With PBEsol, we obtain for a sheet of Pt4Se5S3 (remark: doubtful: the cell and its end members may not have kept one structure) a ΔE_mix vs. isostructural 2D PtS₂ and 2D PtSe₂ of 4.899 meV per atom.